First-principles data

formula	system	method	remark	quadrupole coupling C_Q of ⁷¹Ga [MHz]	field-gradient asymmetry η
amorphous Ga-Zn-O with Ga:Zn = 2:1	Ga atom (bonded to 4 O; 2.30 Å from the defect) at interstitial H (charge +1; as a hydroxyl; nearest metals Ga at 2.3 Å, Ga at 2.6 Å, Ga at 2.7 Å, Ga at 3.1 Å and Ga at 3.3 Å)	r²SCAN	such values missed their lab check; a learned potential made the glass; includes a lasting rearrangement of the glass	18.1	0.80